First-principles data

transition-state theory on HSE06-D3(BJ)//r2SCAN+rVV10 predicts that the reaction [C2H3O2]* + Mo(CO)6 → [C2H3O2]Mo(CO)5* + CO at a full inhibitor layer of acetic acid (bound by AcOH + NH2* → C2H3O2* + NH3; 4.3 per nm²), less one molecule per cell, on amorphous Si3N4 with 4.3×10¹⁴ cm⁻² NH2 and 4.3×10¹⁴ cm⁻² NH (1.16 nm² supercell, gas pressure 10 Pa) (remark: not checked against measurements; its edge-sharing tetrahedra may be unusually reactive; one patch of a glass that a learned potential made; the slab has a lower form; with estimated vibrations) has a Arrhenius activation energy of the reaction from the adsorbed state (250 °C) of 1.26 eV, a log10 of the rate constant of the reaction from the adsorbed state in s⁻¹ (250 °C) of 0.7, a log10 of the reverse rate constant in s⁻¹ (250 °C) of 6.8 and a log10 of the reaction probability per collision (250 °C) of -10.6. transition-state theory on rev-vdW-DF2//r2SCAN+rVV10 gives the reaction O-H* + MoO2Cl2 → O-MoO2Cl* + HCl at a full inhibitor layer of pivalic acid (bound by tBuCOOH + OH* → C5H9O2* + H2O; 3.6 per nm²) on amorphous Al2O3 with 7.2×10¹⁴ OH/cm² (1.11 nm² supercell, gas pressure 10 Pa) (remark: not checked against measurements; a higher saddle may lie on the way; from a constrained structure, not a true saddle; one patch of a glass that a learned potential made; the slab has a lower form; the true top may be higher; with estimated vibrations) a Arrhenius activation energy of the reaction from the adsorbed state (400 °C) of 2.81 eV, a log10 of the rate constant of the reaction from the adsorbed state in s⁻¹ (400 °C) of -8.7 and a log10 of the reaction probability per collision (400 °C) of -24.1. transition-state theory on HSE06-D3(BJ)//r2SCAN+rVV10 gives the reaction O-H* + Ru(EtCp)2 → O-Ru(EtCp)* + EtCpH (Ru(EtCp)2 = bis(ethylcyclopentadienyl)ruthenium) at a full inhibitor layer of (dimethylamino)trimethylsilane (bound by SiMe3(NMe2) + H* → SiC3H9* + C2H7N; 0.7 per nm²) on methylated amorphous SiO2 with 2.8 Si-CH3/nm² and 1.4 OH/nm² (model of SiOCH) (1.45 nm² supercell, gas pressure 10 Pa) (remark: not checked against measurements; one patch of a glass that a learned potential made; the slab may have a lower form; with estimated vibrations) a Arrhenius activation energy of the reaction from the adsorbed state (250 °C) of 2.59 eV, a log10 of the rate constant of the reaction from the adsorbed state in s⁻¹ (250 °C) of -11.8, a log10 of the reverse rate constant in s⁻¹ (250 °C) of 8.3, a Arrhenius activation energy of desorption of the gaseous product (250 °C) of 1.16 eV, a log10 of the rate constant of desorption of the gaseous product in s⁻¹ (250 °C) of 8.1 and a log10 of the reaction probability per collision (250 °C) of -23.6. transition-state theory on optB88-vdW//r2SCAN+rVV10 predicts that the reaction Hf(NMe2)4 → C8H23HfN4* + H* (by C-H scission; Hf(NMe2)4 = tetrakis(dimethylamido)hafnium) at a full inhibitor layer of hexanethiol (bound by HexSH → C6H13S* + ½ H2; 6.1 per nm²), less one molecule per cell, on bare copper(111) (1.48 nm² supercell, gas pressure 10 Pa) (remark: not checked against measurements; a structure isn't fully relaxed; a surface atom is drawn up, over an unknown barrier; from a constrained structure, not a true saddle; includes a rearrangement of the surface; the inhibitors move aside, over an unknown barrier; with estimated vibrations) has a Arrhenius activation energy of the reaction from the adsorbed state (250 °C) of 2.77 eV, a log10 of the rate constant of the reaction from the adsorbed state in s⁻¹ (250 °C) of -16.8 and a log10 of the reaction probability per collision (250 °C) of -29.1. transition-state theory on optB88-vdW//r2SCAN+rVV10 gives the reaction HfCl4 → HfCl3* + Cl* on bare Mo(110) (1.12 nm² cell, gas at 10 Pa) (remark: r2SCAN+rVV10 missed its lab check on sticking probabilities; an unconfirmed saddle; with estimated vibrations) a Arrhenius activation energy of the reaction from the adsorbed state (250 °C) of 0.11 eV, a log10 of the rate constant of the reaction from the adsorbed state in s⁻¹ (250 °C) of 12.1 and a log10 of the forward rate per site in s⁻¹, ignoring the reverse reaction (250 °C) of 4.1. transition-state theory on r2SCAN+rVV10 gives the reaction [C2H5S]* + Ru(tmm)(CO)3 → [C2H5S]Ru(tmm)(CO)2* + CO (Ru(tmm)(CO)3 = tricarbonyl(trimethylenemethane)ruthenium) at a full inhibitor layer of ethanethiol (bound by EtSH → C2H5S* + ½ H2; 5.0 per nm²), less one molecule per cell, on clean (100) surface of TiN (1.78 nm² supercell, gas pressure 10 Pa) (remark: not checked against measurements; an unconfirmed saddle; with estimated vibrations) a Arrhenius activation energy of the reaction from the adsorbed state (250 °C) of 1.81 eV, a log10 of the prefactor of the reaction from the adsorbed state in s⁻¹ (250 °C) of 13.1, a log10 of the rate constant of the reaction from the adsorbed state in s⁻¹ (250 °C) of -4.4, a log10 of the reverse rate constant in s⁻¹ (250 °C) of 10.7 and a log10 of the reaction probability per collision (250 °C) of -13.4. transition-state theory on r2SCAN+rVV10 gives the reaction O-H* + HfCp2Cl2 → O-Hf(C5H5)2Cl* + HCl (HfCp2Cl2 = dichlorobis(cyclopentadienyl)hafnium) on amorphous HfO2 with 6.7×10¹⁴ OH/cm² (1.19 nm² supercell, gas pressure 10 Pa) (remark: this method missed its lab check on sticking probabilities; one patch of a glass that a learned potential made) a Arrhenius activation energy of the reaction from the adsorbed state (250 °C) of 0.69 eV, a log10 of the prefactor of the reaction from the adsorbed state in s⁻¹ (250 °C) of 13.4, a log10 of the rate constant of the reaction from the adsorbed state in s⁻¹ (250 °C) of 6.7, a log10 of the reverse rate constant in s⁻¹ (250 °C) of 11.2 and a log10 of the reaction probability per collision (250 °C) of -0.1. transition-state theory on HSE06-D3(BJ)//r2SCAN+rVV10 gives the reaction O-H* + Ru(acac)3 → O-Ru(acac)2* + Hacac (Ru(acac)3 = tris(acetylacetonato)ruthenium) on amorphous Ta2O5 with 4.7×10¹⁴ OH/cm² (1.27 nm² supercell, gas pressure 10 Pa) (remark: r2SCAN+rVV10 missed its lab check on sticking probabilities; crowded by its periodic images; one patch of a glass that a learned potential made; the slab has a lower form) a Arrhenius activation energy of the reaction from the adsorbed state (250 °C) of 1.76 eV, a log10 of the rate constant of the reaction from the adsorbed state in s⁻¹ (250 °C) of -3.3, a log10 of the reverse rate constant in s⁻¹ (250 °C) of -0.1 and a log10 of the reaction probability per collision (250 °C) of -5.7. transition-state theory on rev-vdW-DF2//r2SCAN+rVV10 predicts that the reaction [C6H13S]* + Ru(tmm)(CO)3 → [C6H13S]Ru(tmm)(CO)2* + CO (Ru(tmm)(CO)3 = tricarbonyl(trimethylenemethane)ruthenium) at a full inhibitor layer of hexanethiol (bound by HexSH → C6H13S* + ½ H2; 5.7 per nm²) on bare ruthenium(0001) (1.57 nm² supercell, gas pressure 10 Pa) (remark: not checked against measurements; a higher saddle may lie on the way; from a constrained structure, not a true saddle; with estimated vibrations) has a Arrhenius activation energy of the reaction from the adsorbed state (250 °C) of 2.80 eV, a log10 of the rate constant of the reaction from the adsorbed state in s⁻¹ (250 °C) of -14.5 and a log10 of the reaction probability per collision (250 °C) of -30.7. transition-state theory on r2SCAN+rVV10 gives the reaction C2H3O2* + H2 → AcOH + H* at a full inhibitor layer of acetic acid (bound by AcOH → C2H3O2* + ½ H2; 7.4 per nm²) on bare tungsten(110) (1.48 nm² supercell, gas pressure 10 Pa) (remark: this method missed its lab check on layers' densities and losses) a Arrhenius activation energy of the reaction from the adsorbed state (250 °C) of 1.68 eV, a log10 of the prefactor of the reaction from the adsorbed state in s⁻¹ (250 °C) of 10.3, a log10 of the rate constant of the reaction from the adsorbed state in s⁻¹ (250 °C) of -5.8, a log10 of the reverse rate constant in s⁻¹ (250 °C) of 6.2, a Arrhenius activation energy of desorption of the gaseous product (250 °C) of 0.84 eV and a log10 of the prefactor of desorption of the gaseous product in s⁻¹ (250 °C) of 18.5. transition-state theory on r2SCAN+rVV10 predicts that the reaction O-H* + Ru(dmpd)2 → O-Ru(dmpd)* + Hdmpd (Ru(dmpd)2 = bis(2,4-dimethylpentadienyl)ruthenium) on amorphous TiO2 with 4.1×10¹⁴ OH/cm² (1.46 nm² supercell, gas pressure 10 Pa) (remark: this method missed its lab check on sticking probabilities; one patch of a glass that a learned potential made) has a Arrhenius activation energy of the reaction from the adsorbed state (250 °C) of 0.66 eV, a log10 of the prefactor of the reaction from the adsorbed state in s⁻¹ (250 °C) of 11.9, a log10 of the rate constant of the reaction from the adsorbed state in s⁻¹ (250 °C) of 5.5, a log10 of the reverse rate constant in s⁻¹ (250 °C) of 5.7 and a log10 of the forward rate per site in s⁻¹, ignoring the reverse reaction (250 °C) of 3.2. transition-state theory on r2SCAN+rVV10 gives the reaction O-H* + Ru(EtCp)2 → O-Ru(EtCp)* + EtCpH (Ru(EtCp)2 = bis(ethylcyclopentadienyl)ruthenium) at a full inhibitor layer of (dimethylamino)trimethylsilane (bound by SiMe3(NMe2) + H* → SiC3H9* + C2H7N; 3.0 per nm²), less one molecule per cell, on hydroxylated monoclinic ZrO2(-111), with 4.5 bridging OH per nm² (1.33 nm² cell, gas at 10 Pa) (remark: not checked against measurements; with estimated vibrations) a Arrhenius activation energy of the reaction from the adsorbed state (250 °C) of 3.11 eV, a log10 of the prefactor of the reaction from the adsorbed state in s⁻¹ (250 °C) of 12.5, a log10 of the rate constant of the reaction from the adsorbed state in s⁻¹ (250 °C) of -17.5, a log10 of the reverse rate constant in s⁻¹ (250 °C) of 7.5 and a log10 of the reaction probability per collision (250 °C) of -26.7. transition-state theory on HSE06-D3(BJ)//r2SCAN+rVV10 gives the reaction O-H* + Hf(NMe2)4 → O-Hf(NMe2)3* + HNMe2 (Hf(NMe2)4 = tetrakis(dimethylamido)hafnium) at a full inhibitor layer of (dimethylamino)trimethylsilane (bound by SiMe3(NMe2) + H* → SiC3H9* + C2H7N; 2.7 per nm²) on amorphous MoO3 with 4.1 OH per nm² (a model of molybdenum's native oxide) (1.46 nm² cell, gas at 10 Pa) (remark: not checked against measurements; a surface atom is drawn up, over an unknown barrier; from a constrained structure, not a true saddle; its electronic state is in doubt; may be too low, as electrons probably enter the slab's coarsely sampled conduction band; one patch of a glass that a learned potential made; the top may be a constrained point on the way into the layer; with estimated vibrations) a Arrhenius activation energy of the reaction from the adsorbed state (250 °C) of 1.11 eV, a log10 of the rate constant of the reaction from the adsorbed state in s⁻¹ (250 °C) of 1.1, a log10 of the reverse rate constant in s⁻¹ (250 °C) of -2.8 and a log10 of the reaction probability per collision (250 °C) of -10.7. transition-state theory on r2SCAN+rVV10 gives the reaction Ru(C6H6)(chd) → C12H13Ru* + H* (by C-H scission; Ru(C6H6)(chd) = (benzene)(1,3-cyclohexadiene)ruthenium) on bare cobalt(0001) (0.84 nm² supercell, gas pressure 10 Pa) (remark: this method missed its lab check on sticking probabilities; a higher saddle may lie on the way; crowded by its periodic images; the adsorbed molecule has a nearly broken bond) a Arrhenius activation energy of the reaction from the adsorbed state (250 °C) of 1.15 eV, a log10 of the prefactor of the reaction from the adsorbed state in s⁻¹ (250 °C) of 12.9 and a log10 of the rate constant of the reaction from the adsorbed state in s⁻¹ (250 °C) of 1.8. transition-state theory on optB88-vdW//r2SCAN+rVV10 predicts that the reaction C4H9S* + H2O → BuSH + OH* at a full inhibitor layer of butanethiol (bound by BuSH + OH* → C4H9S* + H2O; 4.1 per nm²) on amorphous WO3 with 4.1 OH per nm² (a model of tungsten's native oxide) (1.46 nm² cell, gas at 10 Pa) (remark: r2SCAN+rVV10 missed its lab check on layers' densities and losses; an approximate top, which may be no true saddle; one patch of a glass that a learned potential made; with estimated vibrations) has a Arrhenius activation energy of the reaction from the adsorbed state (250 °C) of 1.51 eV, a log10 of the rate constant of the reaction from the adsorbed state in s⁻¹ (250 °C) of -1.0, a log10 of the reverse rate constant in s⁻¹ (250 °C) of -2.5 and a log10 of the reaction probability per collision (250 °C) of -11.5. transition-state theory on optB88-vdW//r2SCAN+rVV10 predicts that the reaction MoO2Cl2 → MoOCl2* + O* at a full inhibitor layer of 3-hexyne (bound by hexyne → C6H9* + H*; 2.6 per nm²) on bare C54-TiSi2(001) (1.57 nm² cell, gas at 10 Pa) (remark: not checked against measurements; from a constrained structure, not a true saddle; its electronic state is in doubt; the slab has a lower form; with estimated vibrations) has a Arrhenius activation energy of the reaction from the adsorbed state (400 °C) of 0.98 eV, a log10 of the rate constant of the reaction from the adsorbed state in s⁻¹ (400 °C) of 5.9, a log10 of the reverse rate constant in s⁻¹ (400 °C) of 11.5 and a log10 of the forward rate per site in s⁻¹, ignoring the reverse reaction (400 °C) of 4.2.